With Ziman's formula (on r2SCAN's electron-phonon coupling, with PBEsol's spin-orbit correction), we obtain for ZnIr in P-6m2 a r2SCAN phonon-limited temperature coefficient of resistivity α at 300 K with any correction for spin-orbit coupling of 0.351 % per K.
With Ziman's formula (on r2SCAN's electron-phonon coupling, with PBEsol's spin-orbit correction), we obtain for Bi₂PdZr₆ in P-62m a r2SCAN phonon-limited temperature coefficient of resistivity α at 300 K with any correction for spin-orbit coupling of 0.353 % per K.
With Ziman's formula (on r2SCAN's electron-phonon coupling, with PBEsol's spin-orbit correction), we obtain for NaHgIn4 in Cmmm a r2SCAN phonon-limited temperature coefficient of resistivity α at 300 K with any correction for spin-orbit coupling of 0.337 % per K.
With Ziman's formula (on r2SCAN's electron-phonon coupling, with PBEsol's spin-orbit correction), we obtain for Pt₂PdSr₂ in Immm a r2SCAN phonon-limited temperature coefficient of resistivity α at 300 K with any correction for spin-orbit coupling of 0.345 % per K.